DFT results

LDA predicts that the neutral F self-interstitial in PtNaRbF6 (P312) (27-atom simulation cell) has a computed maximum bandgap in the neighbourhood of the Fermi energy of 2.565 eV and a computed energy of the lowest unoccupied state relative to the highest occupied state of 0.000 eV.
r²SCAN gives a Cl dopant on an O site (next to 1 Bi and 2 Ga) in BiGaO4 (Cmmm) (1-in-16 replacement) a cell parameter a of 6.864 Å, a b of 6.632 Å, a lattice constant c of 3.304 Å and a ΔV_atom/V_atom of 5.991 %.
HSE06 gives an In5As2Sb3(010) slab (Cm) (4.5 Å thin film) a computed band gap Eg of 1.79 eV. When bulk InAs0.4Sb0.6 (alloy, F-43m) is measured, the optical gap is 0.1 eV (298 K, approximate composition of gap minimum; may be raised by Moss-Burstein shift, optical absorption).
BLYP gives ZnAg2Mg (Fm-3m) an electronic DOS in a window of about ±0.2 eV centered on the Fermi energy of 0.259 states/eV per atom and an average Fermi velocity of 13.55 10⁵ m/s.
PBEsol predicts that the neutral Hf vacancy (site 2 of 5) in Hf8C3N3 (P-1) (28-atom simulation cell) has an electronic DOS in a window of about ±0.4 eV centered on the Fermi energy of 0.374 states/eV per atom.
optB88-vdW predicts that neutral Ir on the Hf site (next to 8 Zn) in Zn3IrHf4 (Pmmm) (32-atom supercell, referenced to the pure elements) (remark: doubtful: it includes the strain energy of another functional's geometry) has an E_f of 0.73 eV.
MACE-MPA-0 (machine-learned potential) gives the neutral O vacancy (site 3 of 4) in ZnGd2O4 (C2/m) (28-atom supercell, referenced to the pure elements) an E_f of 4.58 eV.
RPA@r2SCAN predicts that Be7MgC4 (P-43m) has a formation energy of -0.14 eV per atom.
HSE06 gives Cs4PtO4 (I4/m) an electronic DOS in a window of about ±0.4 eV centered on the Fermi energy of 0.044 states/eV per atom.
r²SCAN gives Cl substituting for O (4-fold site) in La2Ni2O5 (C2/c) (1 in 20) a M_tot per cell of 7 μB and a largest local spin magnetic moment μ_spin of 1.545 μB.
PET-OMat-S (machine-learned potential) gives Cr substituting for Fe (site 2 of 2) in MnFe6Ge (P-6m2) (1 in 18) a ΔE_sub of 0.22 eV.
LDA gives the (100) surface of HfNb2TiO8 (Cmm2) (10.1 Å film) an electronic DOS in a window of about ±0.2 eV centered on the Fermi energy of 0.460 states/eV per atom, a spin polarization near the Fermi level of 15.88 % and a largest local spin magnetic moment μ_spin of 0.490 μB.
HSE06 predicts that neutral As on the Ga site (site 3 of 5) in Al3Ga5As8 (R3m) (48-atom simulation cell) has a computed maximum bandgap in the neighbourhood of the Fermi energy of 0.724 eV and a computed energy of the lowest unoccupied state relative to the highest occupied state of 0.724 eV.
PBEsol predicts that a CoMgAs(010) slab (Pnma) (3.9 Å thin film) has a WF of 3.93 eV.
r²SCAN gives an Al3Ga2As5(010) slab (Cm) (8.0 Å thin film) a computed smallest direct gap of 1.674 eV.
PBEsol gives Rh3Mn2Sb (P-3m1) an average volume per atom of 14.6 Å3/atom.
PBEsol+DMFT gives mercury chromium selenide (Fd-3m) a largest long-lived d-shell local moment in the paramagnetic state of 3.275 μB and a maximum equal-time d-shell moment of 3.482 μB.
MS1 predicts that Al2LaSi2 (P-3m1) has an electronic DOS in a window of about ±0.4 eV centered on the Fermi energy of 0.326 states/eV per atom.
PBEsol predicts that a Ga2NP(110) slab (Pmc21) (9.1 Å thin film) has a γ_surf of 0.75 J/m2.
r2SCAN+D3(BJ) predicts that As substituting for Se (site 1 of 4) in HfSeTe (P3m1) (1 in 16) has an electronic DOS in a window of about ±0.4 eV centered on the Fermi energy of 0.175 states/eV per atom.
HSE06 gives Ru5PdGa5Pb (P1) (far pair) (remark: doubtful: it includes the strain energy of another functional's geometry) a defect–defect interaction energy (negative if attractive) of 0.004 eV.
PBEsol gives Ga6Co5Fe (Immm) a min. optical phonon freq. at Γ (imag. as negative) of 117.0 cm^-1.
vdW-DF-C09 gives cubic yttria (Ia-3) a computed maximum bandgap in the neighbourhood of the Fermi energy of 4.096 eV and a computed energy of the lowest unoccupied state relative to the highest occupied state of 4.096 eV. Experimentally, it has a band gap of 5.6 eV (approximate value).
PBEsol gives Cs2Sb (Pnma) a computed smallest direct gap of 0.365 eV.
HSE06 predicts that an Al3PtRu4Ti2(11-20) slab (R3m) (8.5 Å thin film) has an electronic DOS in a window of about ±0.2 eV centered on the Fermi energy of 0.384 states/eV per atom.
r²SCAN gives a FeNi3(100) slab (P4/nmm) (7.3 Å thin film) a γ_surf of 2.52 J/m2.
r²SCAN gives a RuBe2(10-10) slab (P63/mmc) (11.2 Å thin film) an average nearest-neighbor distance ⟨dNN⟩ of 2.239 Å, a vertical distance between the film's topmost and bottommost nuclei of 10.09 Å and a min. internuclear distance of 2.040 Å.
HSE06 predicts that a Cu dopant on a Pd site in Pd2Pt5Y (Pbam) (1-in-8 replacement) has an electronic DOS in a window of about ±0.4 eV centered on the Fermi energy of 0.615 states/eV per atom.
PBEsol predicts that a Ce2SeF4(10-11) slab (R-3m) (10.5 Å thin film) has a γ_surf of 0.91 J/m2.
PBEsol predicts that a Mo dopant on a vanadium site in tetragonal IrV (1-in-16 replacement) has an electronic DOS in a window of about ±0.4 eV centered on the Fermi energy of 1.021 states/eV per atom.
HSE12 predicts that BiPdS (P213) has an electronic DOS in a window of about ±0.4 eV centered on the Fermi energy of 0.286 states/eV per atom.
HSE12s predicts that a Ti3WC4(100) slab (I4/mmm) (4.3 Å thin film) has a computed band gap Eg of 0.00 eV.